| compound | case | method | remark | result |
|---|---|---|---|---|
| decomposition of adsorbed CH2CCHC to adsorbed CH2C and adsorbed CHC on Ir(111) with 3.9 preadsorbed O atoms per nm² | 1.03 nm² of surface per periodic cell | rev-vdW-DF2 | - | C-C distance in the transition state (breaking bond) 2.09 Å; magnitude of the transition state's imaginary frequency (rigid slab) 450 cm-1; net Bader charge on the adsorbate in the transition state -0.58 e; zero-point correction to the forward barrier -0.11 eV |
| CH on δ-Ni2Si(100) in the b < a < c setting, Ni-terminated, precovered with Si (13.4 nm⁻²) | 1.05 nm² of surface per periodic cell | rev-vdW-DF2 | this method missed its lab check on clean surfaces | formation energy (against CH4(g) and H2(g)) 0.71 eV; change in adsorption energy from the clean surface (positive if weaker) -0.84 eV |
| reaction Rh(C2H4)2(Cp)* → Rh(C2H4)(Cp)* + C2H4* on Rh(111) precovered with 12.7 H per nm² | 1.57 nm² of surface per periodic cell | RPBE//rev-vdW-DF2 | only an estimate, as no saddle converged; the reactant is unbound in this method, so this means little | activation barrier from the adsorbed reactant 0.95 eV |
| SiF4 on Si0.5Ge0.5(100) with Si–OH and Ge–H on every dimer, arranged on alternate sides of the row | undissociated, 0.82 molecules/nm² | r²SCAN+rVV10 | not checked against measurements; one random arrangement of the alloy | adsorption energy (negative if bound) -0.46 eV |
| bilayer of α-In2Se3-type In2Te3 (fourfold side down) in AbBcA BcCaB stacking | atomic planes listed from the bottom, A/B/C for anions and a/b/c for cations | optB86b-vdW | not checked against measurements; rough, as the gap is nearly or fully closed; a layer's own planes slip at some shifts, so it may keep its form only by symmetry; sensitive to the choice of valence shells | interlayer spacing between the facing atomic planes 3.030 Å |
| chlorine-doped InP (F-43m) with a dopant concentration of 6.1×10²⁰ atoms/cm³ (3.12% of the phosphorus replaced) | periodic array of neutral dopants, at the undoped r2SCAN+rVV10 lattice, site symmetry m, no spin-orbit coupling | TASK on r²SCAN geometries | not checked against measurements; the host is distorted throughout the cell | shift on doping of the lowest level into which the valence band edge splits -0.256 eV; spectral weight of the lowest level into which the valence band edge splits 12 %; shift on doping of the second-lowest level into which the valence band edge splits -0.090 eV; spectral weight of the second-lowest level into which the valence band edge splits 60 %; shift on doping of the third-lowest level into which the valence band edge splits 0.197 eV; spectral weight of the third-lowest level into which the valence band edge splits 19 % |
| TaBr5* + H* → TaBr4* + HBr* step on Si-terminated TaSi2(10-12) bearing a H precoverage of 13.8 atoms per nm² | 1.53 nm² of surface per periodic cell | rev-vdW-DF2 | this method missed its lab check on clean surfaces' barriers; it may split as it lands; the surface itself rearranges; the barrier may be too high, as the path starts above the reactants' lowest state; the layer rearranges into a higher form than its reference, and a lower one may exist | activation barrier from the separately adsorbed reactants 1.46 eV |
| H3O⁺-assisted Si–O bond cleavage by H3PO4 in the low-k organosilicate cluster model Si(CH3)(OH)2-OSiH3 in aqueous solution | reactants plus 3 explicit H2O, preformed etchant complex conc. 1 M, associative mechanism | LC-ωPBE-D3(BJ)/SMD//B3LYP-D4 | this method missed its lab check; the change with temperature is unreliable | log10 of the Eyring rate per bond in s⁻¹ (80 °C, 1 mol/L of preassociated etchant) -1.1; log10 of the Eyring rate per bond in s⁻¹ (160 °C, 1 mol/L of preassociated etchant) -0.7 |
| bare Ni(111) substrate | ordered monolayer of the sulfonic acid C6H6O3S (R-SO3H → RSO3* + ½ H2, R = phenyl), 4.81 molecules/nm², 2 per cell | rev-vdW-DF2 | - | mean number of bonds to the surface 3 per molecule; mean bond length from the molecule's O to the surface's Ni 2.10 Å |
| a-SiO2 with 4.1 surface OH sites per nm² | band of the umbrella of CH3 bonded to O (2 modes per cell) at the reacting site after the step O-H* + O-Hf(OMe)3* → (O)2Hf(OMe)2* + MeOH (earlier: Hf(OMe)4 monomer binds at O-H and loses OMe as MeOH), cell covering 1.5 square nanometres | r²SCAN+rVV10 | not checked against measurements; one small patch, and a learned potential made the glass; the product may have lower forms | infrared intensity (per cell, field normal to the surface) 1.6 km/mol |
| solid Mo(iPr-amd)(C5Me5)(C3H9NSi) (C3H9NSi has SMILES C[Si](C)(C)[N-2]) | molecular crystal, space group P21/c, Z = 8 in the primitive cell | r²SCAN-D4//rev-vdW-DF2 | the same calculation in rev-vdW-DF2 missed its lab check on differences between like compounds | static sublimation energy (no vibrations) 122.1 kJ/mol; sublimation enthalpy at 298 K (estimated as the static energy minus 2RT) 117.1 kJ/mol; D4 dispersion part of the static sublimation energy 85.2 kJ/mol |
| amorphous In-Zn mixed oxide with a molar In-to-Zn ratio of 5:1 | O atom (neighbours Zn at 1.90 Å (which has 4 O), In at 2.05 Å (5 O), In at 2.21 Å (4 O), In at 2.38 Å (6 O); 2.36 Å from the defect) at an O vacancy (charge 0; the missing O was bonded to 3 In; nearest metals In at 1.8 Å, In at 1.9 Å, In at 2.4 Å, Zn at 3.0 Å and In at 3.8 Å) | LAK on r²SCAN geometries | such values missed their lab check; a learned potential made the glass | quadrupole coupling C_Q of ¹⁷O 1.36 MHz; field-gradient asymmetry η 0.65 |